When La23ZrAl72 in #187 is calculated with r2SCAN meta-GGA, the density is 4.08 g/cm3, the ΔE vs. competing phases is 11 meV atom⁻¹, the atomization energy per atom is 4.17 eV per atom and the density of states at the Fermi energy is 0.36 per eV per atom. When LiRhBi in #129 is calculated with r2SCAN meta-GGA, the density is 9.16 g/cm3, the ΔE vs. competing phases is -41 meV atom⁻¹, the atomization energy per atom is 3.51 eV per atom and the density of states at the Fermi energy is 0.51 per eV per atom. When BaSr2PbF8 in #166 is calculated with r2SCAN meta-GGA, the density is 5.36 g/cm3, the ΔE vs. competing phases is 11 meV atom⁻¹ and the atomization energy per atom is 5.07 eV per atom. We ran r2SCAN+rVV10 on MgGa2SnN4 in #31 and found that its density is 5.62 g/cm3, its ΔE vs. competing phases is 21 meV atom⁻¹ and its atomization energy per atom is 4.43 eV per atom. We ran r2SCAN+rVV10 on EuZnSn3 in #107 and found that its density is 7.15 g/cm3, its atomization energy per atom is 3.20 eV per atom and its density of states at the Fermi energy is 0.396 per eV per atom. When Ba2Ti13O22 in Cc is calculated with r2SCAN+U, the density is 4.85 g/cm3 and the ΔE vs. competing phases is -27 meV atom⁻¹. When TiNbSbO6 in #2 is calculated with r2SCAN meta-GGA, the density is 5.36 g/cm3, the ΔE vs. competing phases is 7 meV atom⁻¹ and the atomization energy per atom is 6.03 eV per atom. We ran r2SCAN meta-GGA on RhZr4N3 in #194 and found that its density is 7.74 g/cm3, its atomization energy per atom is 6.89 eV per atom and its density of states at the Fermi energy is 0.522 per eV per atom. We ran r2SCANh on Ba7Cu16MnO16 in #121 and found that its density is 6.02 g/cm3 and its ΔE vs. competing phases is 67 meV atom⁻¹. We ran r2SCAN meta-GGA on Ca5Ir in #62 and found that its density is 3.19 g/cm3, its ΔE vs. competing phases is -7 meV atom⁻¹, its atomization energy per atom is 3.16 eV per atom and its density of states at the Fermi energy is 0.62 per eV per atom. When Th2Co2Tl in #127 is calculated with r2SCAN meta-GGA, the density is 12.44 g/cm3, the ΔE vs. competing phases is 52 meV atom⁻¹, the atomization energy per atom is 4.83 eV per atom and the density of states at the Fermi energy is 0.76 per eV per atom. We ran r2SCAN meta-GGA on Sr3Ni3Si7 in #38 and found that its density is 4.57 g/cm3, its atomization energy per atom is 4.49 eV per atom and its density of states at the Fermi energy is 0.341 per eV per atom. When Sr7Mg16HgP16 in #8 is calculated with r2SCANh, the density is 3.05 g/cm3 and the ΔE vs. competing phases is 36 meV atom⁻¹. We ran r2SCAN+rVV10 on Cu2MgSiSe2S2 in Pmn21 and found that its density is 4.18 g/cm3, its ΔE vs. competing phases is 22 meV atom⁻¹ and its atomization energy per atom is 4.04 eV per atom. We ran r2SCAN meta-GGA on Ni3GaSn2 in #191 and found that its density is 8.29 g/cm3, its ΔE vs. competing phases is 41 meV atom⁻¹, its atomization energy per atom is 4.10 eV per atom and its density of states at the Fermi energy is 0.44 per eV per atom. When TaN in #225 (spin-restricted) is calculated with r2SCAN meta-GGA, the density is 15.08 g/cm3, the atomization energy per atom is 7.37 eV per atom and the density of states at the Fermi energy is 0.276 per eV per atom. Experiment gives TaN (hexagonal) a density of 14.36 g/cm³ (X-ray density). Experiment gives TaN (hexagonal, P-62m) a cohesive energy of 7.8 eV per atom (atomization enthalpy at 298 K, thermochemical cycle).